{"compound": "C12H10N2O7S2Zn2", "space_group": "P-1, #2", "method": "r²SCAN+rVV10", "valence-band separation Ev1 − Ev2 [eV]": 0.00}
{"compound": "InIBr", "space_group": "C2, #5", "method": "r²SCAN+rVV10", "valence-band separation Ev1 − Ev2 [eV]": 0.68}
{"compound": "CsSrTaS4", "space_group": "P2_1/m, #11", "method": "r²SCAN+rVV10", "valence-band separation Ev1 − Ev2 [eV]": 0.01}
{"compound": "BaPd(SeO3)2", "space_group": "C2/c, #15", "method": "r2SCAN", "valence-band separation Ev1 − Ev2 [eV]": 0.00}